First-principles data

When amorphous Si1O0.44N1.04 on monolayer WSe2 is calculated with r2SCAN (remark: a learned potential made the glass; this method failed its lab check), the density ρ of the insulating film is 2.609 g/cm3 and the insulator ε∞ is 3.225.
When GaN with an a-Ga₀.₇Zr₀.₃O₁.₄₁N₀.₁₆ overlayer is calculated with r2SCAN (remark: a learned potential made the glass), the density ρ of the insulating film is 5.002 g/cm3 and the insulator ε∞ is 3.871.
When 3C-SiC with an a-Sr₀.₇Ti₀.₃O₁.₃ overlayer is calculated with r2SCAN (remark: a learned potential made the glass; this method failed its lab check), the density ρ of the insulating film is 3.965 g/cm3 and the insulator ε∞ is 3.248.
When monolayer MoS₂ with an a-Si₀.₈Hf₀.₂O₂ overlayer is calculated with r2SCAN (remark: a learned potential made the glass; this method failed its lab check), the density ρ of the insulating film is 3.265 g/cm3 and the insulator ε∞ is 2.344.